optB88-vdW//rev-vdW-DF2 gives the reaction HfCp2Cl* → HfCpCl* + (Cp)* on Hf/N-terminated HfN(100) (remark: this method puts whole depositions too far uphill) a reaction energy at infinite separation of the adsorbed species of -0.46 eV.
RPBE//r²SCAN+rVV10 gives the etch step XeF2(g) → F (on 1 Mo) + XeF (near the surface, with no covalent bond to it) (XeF2 breaking its Xe-F bond) on bare β-Mo2N(001) (1.44 nm² cell) (remark: not checked against measurements; its electronic state is in doubt; r2SCAN+rVV10's magnetism here may be an artefact; the surface is metastable, as it has a lower form) a reaction energy from the separated reactants to the product of -3.08 eV.